Simulation summary

According to r²SCAN, the (100) surface of SrPt2GaGe in P4/nmm (6.5 Å film) has a mean nearest-neighbour distance of 2.633 Å, a height difference between the highest and lowest nuclei in the film of 4.669 Å and a smallest interatomic separation of 2.437 Å.
At the PBEsol level, a (001) thin film of NiCo (~8 Å thick ({10-11} of the parent hexagonal lattice), outermost Co replaced by Mn) shows a mean nearest-neighbour distance of 2.425 Å, a thickness d from the bottommost to the topmost atom of 5.923 Å and a nearest-neighbour distance from a substitution site to the rest of the slab of 2.421 Å.
At the r²SCAN level, the Au$_{7}$Pd$_{2}$Ca$_{3}$ (100) surface in C2/m (4.5 Å thick film) shows a mean nearest-neighbour distance of 2.771 Å, a height difference between the highest and lowest nuclei in the film of 2.860 Å and a smallest interatomic separation of 2.635 Å.
At the r²SCAN level, the (11-20) surface plane of Cu2YCaGe2 in No. 164 (4.2 Å thick) shows a mean nearest-neighbour distance of 2.569 Å, a height difference between the highest and lowest nuclei in the film of 2.816 Å and a smallest interatomic separation of 2.438 Å.
According to r²SCAN, the Cu$_{4}$PdY$_{5}$ (110) surface in P4/mmm (9.7 Å thick film) has a mean nearest-neighbour distance of 2.821 Å, a height difference between the highest and lowest nuclei in the film of 7.594 Å and a smallest interatomic separation of 2.799 Å.
According to HSE06, the GaMnInF$_{6}$ (11-20) surface in P312 (10.9 Å thick film) has a mean nearest-neighbour distance of 1.969 Å, a height difference between the highest and lowest nuclei in the film of 10.40 Å and a smallest interatomic separation of 1.782 Å.
At the r²SCAN level, the Zr$_{6}$N$_{2}$O (001) surface in Pnnm (19.5 Å thick film) shows a mean nearest-neighbour distance of 2.230 Å, a height difference between the highest and lowest nuclei in the film of 17.99 Å and a smallest interatomic separation of 2.070 Å.
At the r²SCAN level, the AgRhTe$_{4}$ (100) surface in P2/m (10.2 Å thick film) shows a mean nearest-neighbour distance of 2.657 Å, a height difference between the highest and lowest nuclei in the film of 8.401 Å and a smallest interatomic separation of 2.603 Å.
According to PBEsol, a (0001) thin film of Ir$_{2}$Sc$_{4}$Si (approximately 15 Å thick, indexed in the ordered unit cell, with Hf on the outermost Sc sites) has a mean nearest-neighbour distance of 2.711 Å, a thickness d from the bottommost to the topmost atom of 12.71 Å and a nearest-neighbour distance from a substitution site to the rest of the slab of 2.723 Å.
According to r²SCAN, the RuLiO$_{3}$ (11-20) surface in R-3c (5.1 Å thick film) has a mean nearest-neighbour distance of 1.855 Å, a height difference between the highest and lowest nuclei in the film of 4.401 Å and a smallest interatomic separation of 1.766 Å.
At the PBEsol level, a (100) film of Ti5Sn (about 8 Å thick, with Hf for the outermost Ti) shows a mean nearest-neighbour distance of 2.844 Å, a thickness d from the bottommost to the topmost atom of 6.685 Å and a nearest-neighbour distance from a substitution site to the rest of the slab of 2.815 Å.
At the r²SCAN level, the NiHfSc (001) surface in Pnma (11.4 Å thick film) shows a mean nearest-neighbour distance of 2.487 Å, a height difference between the highest and lowest nuclei in the film of 10.29 Å and a smallest interatomic separation of 2.400 Å.
At the r²SCAN level, the Sn$_{3}$InAg (001) surface in C2/m (5.8 Å thick film) shows a mean nearest-neighbour distance of 2.764 Å, a height difference between the highest and lowest nuclei in the film of 3.185 Å and a smallest interatomic separation of 2.693 Å.
At the r²SCAN level, the GaZn$_{2}$La$_{3}$ (100) surface in Cmmm (7.8 Å thick film) shows a mean nearest-neighbour distance of 3.168 Å, a height difference between the highest and lowest nuclei in the film of 5.211 Å and a smallest interatomic separation of 3.141 Å.
According to r²SCAN, the Mg$_{4}$Ca$_{3}$ (0001) surface in P6$_{3}$/m (10.9 Å thick film) has a mean nearest-neighbour distance of 3.335 Å, a height difference between the highest and lowest nuclei in the film of 8.430 Å and a smallest interatomic separation of 3.209 Å.
According to r²SCAN, the CoV$_{5}$ (010) surface in Cmmm (6.1 Å thick film) has a mean nearest-neighbour distance of 2.460 Å, a height difference between the highest and lowest nuclei in the film of 3.970 Å and a smallest interatomic separation of 2.448 Å.